Computed values

KYNb₆Br₁₈ [R3] was studied in r²SCAN+rVV10, where its average K Bader charge equals 0.88 e, its average Y Bader charge equals 2.09 e, its average Nb Bader charge equals 1.23 e and its average Br Bader charge equals -0.58 e. Within r²SCAN, CsK₂AlF₆ [P2₁/c] is found to have an E_hull of 50 meV atom⁻¹, a cohesive energy of the solid of 4.52 eV/atom and a volumetric mass density of 3.38 g/cm3. HgZnTe₂ [Cm] was studied in r²SCAN+rVV10, where its electron effective mass along the b axis equals 0.053 m_e, its electron effective mass along a direction 12° from [101̄] equals 0.056 m_e and its electron effective mass along a direction 23° from [101] equals 0.062 m_e. Within r²SCAN, ZrAu6In [Pmm2] is found to have an E_form of -0.31 eV/atom. RbNp₂S₄ [P2/m] was studied in r²SCAN+rVV10, where its magnetisation μ0M equals 0.37 T and its electron spin polarisation at εF equals 100 %. Within r²SCAN, MnRuP [P6̄2m] is found to have an E_form of -0.66 eV/atom. Within r²SCAN, La₂YRhAl₃Si₂ [Amm2] is found to have a number of 4d electrons per rhodium atom in filled states of 8.3, a Rh 4d-band center vs. EF (occupied states) of -2.70 eV, a number of 3p electrons per aluminum atom in filled states of 2.1, an Al 3p-band center vs. EF (occupied states) of -3.10 eV, a number of 3p electrons per silicon atom in filled states of 2.9 and a Si 3p-band center vs. EF (occupied states) of -2.47 eV. Sr3Ag3Sn [C2/m] was studied in r²SCAN, where its EFG Vzz (Sn) equals 6.56 ×10²¹ V/m² and its EFG asymmetry parameter η at the Sn site equals 0.04. CsAcSe₂ [R3̄m] was studied in r²SCAN+rVV10, where its valence-band separation Ev1 − Ev2 equals 0.00 eV. BaCu₆As₂ [P4/mmm] was studied in r²SCAN, where its imaginary part of the interband dielectric function at 3 eV equals 8.5 and its imaginary part of the interband dielectric function at 5 eV equals 6.6. SrBiF5 [Pbcm] was studied in r²SCAN, where its minimum Bi–F interatomic distance equals 2.10 Å and its minimum Sr–F interatomic distance equals 2.48 Å. Within HSE06, Ta₃Se₂S₄ [P3m1] is found to have a calculated bandgap energy of 0.00 eV. Within r²SCAN, K₂CaCd₂O₄ [C2/m] is found to have an abs(CQ) for Ca of 2.51 MHz, a highest Ca NQR frequency of 0.498 MHz, an EFG Vzz (Cd) of -20.0 ×10²¹ V/m² and an EFG asymmetry parameter η at the Cd site of 0.30. Sc₆Se₂S [P2₁/c] was studied in r²SCAN, where its Sc 3d contribution to N(EF) in states per eV per Sc atom equals 0.91, its Se 4p contribution to N(EF) in states per eV per Se atom equals 0.042 and its S 3p contribution to N(EF) in states per eV per S atom equals 0.053. HfNb₂Mo [P4/mmm] was studied in r²SCAN, where its average QTAIM atomic volume of Hf equals 17.7 Å³, its average QTAIM atomic volume of Nb equals 18.4 Å³ and its average QTAIM atomic volume of Mo equals 18.7 Å³. Within r²SCAN, CaNiRhP₂ [I4̄m2] is found to have an EFG Vzz (Ca) of -0.63 ×10²¹ V/m², an EFG asymmetry parameter η at the Ca site of 0.00, an abs(CQ) for Ca of 0.618 MHz, a highest Ca NQR frequency of 0.132 MHz, an EFG Vzz (Ni) of -1.06 ×10²¹ V/m² and an EFG asymmetry parameter η at the Ni site of 0.00. YMg₅Pt₆ [P2/m] was studied in r²SCAN, where its number of 4d electrons per yttrium atom in filled states equals 2.4, its Y 4d-band center vs. EF (occupied states) equals -3.44 eV, its number of 5d electrons per platinum atom in filled states equals 9.3 and its Pt 5d-band center vs. EF (occupied states) equals -3.43 eV. beta-niobyl phosphate [Pnma] was studied in r²SCAN, where its elastic constant C44 equals 79.7 GPa, its elastic constant C55 equals 59.0 GPa and its elastic constant C66 equals 45.0 GPa. Ba3YIr2O9 [P-3m1] was studied in r²SCAN, where its minimum Ir–O interatomic distance equals 1.96 Å, its minimum Y–O interatomic distance equals 2.20 Å and its minimum Ba–O interatomic distance equals 2.88 Å. UAl₂Si [P4/mmm] was studied in r²SCAN, where its E_form equals -0.32 eV/atom. V₅Zn₂Ga₂ [C2/m] was studied in r²SCAN, where its V 3d contribution to N(EF) in states per eV per V atom equals 0.93, its Zn 3d contribution to N(EF) in states per eV per Zn atom equals 0.016, its Ga 4s contribution to N(EF) in states per eV per Ga atom equals 0.019 and its Ga 4p contribution to N(EF) in states per eV per Ga atom equals 0.15. Within r²SCAN+U, Li₄NiWO₆ [C2] is found to have an EFG Vzz (Ni) of -0.70 ×10²¹ V/m², an EFG asymmetry parameter η at the Ni site of 0.98, an abs(CQ) for Ni of 2.73 MHz, a highest Ni NQR frequency of 1.57 MHz, an EFG Vzz (W) of -5.53 ×10²¹ V/m² and an EFG asymmetry parameter η at the W site of 0.26. TaAu₈ [I4/mmm] was studied in r²SCAN, where its real dielectric function ε1(633 nm) equals -10 and its ε2 at 633 nm equals 14. Within HSE06, Mg₁₄MnVO₁₆ [P4/mmm] is found to have a calculated bandgap energy of 3.07 eV. Sc₂CuSb [Amm2] was studied in r²SCAN, where its EFG Vzz (Cu) equals -0.92 ×10²¹ V/m², its EFG asymmetry parameter η at the Cu site equals 0.79, its abs(CQ) for Cu equals 4.89 MHz, its highest Cu NQR frequency equals 2.69 MHz, its EFG Vzz (Sb) equals -6.33 ×10²¹ V/m² and its EFG asymmetry parameter η at the Sb site equals 0.54. Within r²SCAN, Y₂SnSi [Amm2] is found to have a V/N of 24.7 Å^3/atom. Within r²SCAN+rVV10, NaCa2SbCl8 [P2/m] is found to have a density of states effective mass for electrons of 3.6 m_e, a conduction band effective density of states Nc at room temperature of 1.7e+20 cm⁻³, a splitting between the lowest and second-lowest conduction bands of 0.34 eV, a hole mass of 1.6 m_e, an effective hole mass for density of states calculations of 1.8 m_e and a Nv at room temperature of 6.2e+19 cm⁻³. Sr₂Zn₇F₁₈ [P1̄] was studied in r²SCAN+SOC, where its SOC-induced valence-band spin splitting equals 0.00 meV, its valence-band spin-splitting coefficient α equals 0.00 eV Å, its conduction-electron spin splitting equals 0.00 meV and its SOC-induced spin-splitting parameter α (conduction band) equals 0.00 eV Å. In experiments on GeV4S8 (F-43m), the ordered moment is 0.5 μB (for V, neutron diffraction). Within r²SCAN, GeV4S8 [I-4m2] is found to have a max. atomic-sphere spin moment ms of 1.38 Bohr magnetons and an energy of the most stable non-altermagnetic spin configuration with respect to the most stable altermagnetic one of -9.6 meV per magnetic atom. K₃Sm₂TbSe₆ [C2/m] was studied in r²SCAN+rVV10, where its minimum Tb–Se interatomic distance equals 2.89 Å, its minimum Sm–Se interatomic distance equals 2.93 Å and its minimum K–Se interatomic distance equals 3.27 Å. Within r²SCAN, Ta₂Nb₃ [Fmmm] is found to have an EFG Vzz (Ta) of 3.29 ×10²¹ V/m², an EFG asymmetry parameter η at the Ta site of 0.16, an abs(CQ) for Ta of 252 MHz and a highest Ta NQR frequency of 53.9 MHz. hexaindium heptasulfide [P2₁/m] was studied in r²SCAN shifted to the HSE06 gap, where its 589 nm refractive index along an indicatrix axis inclined at 39° to a equals 3.19, its refractive index along the b axis at 589 nm equals 3.27 and its refractive index at 589 nm at 27° to the c axis equals 3.42.